First-principles data

compound & symmetry & method & remark & result \\
\hline
Nd1 O3 Sm1 & Cm, #8 & HSE & 4f levels left out & calculated electronic band gap 5.12 eV \\
As2 Ni4 Sb2 Zr3 & I4̄2m, #121 & r²SCAN & - & heat of formation -0.75 eV atom⁻¹ \\
BaIr2 & Fd-3m & r²SCAN & - & crystal density 14.19 g/cm^3; cohesive energy 5.55 eV atom⁻¹; electronic DOS g(EF) 0.695 per eV per atom \\
Cs1 In1 Sn2 Te6 & P1, #1 & r2SCAN+rVV10, from the elastic constants & - & polycrystalline P-wave velocity VP 2.34 km s⁻¹; vt (polycrystal) 1.31 km s⁻¹; ΘD (elastic) 125 K \\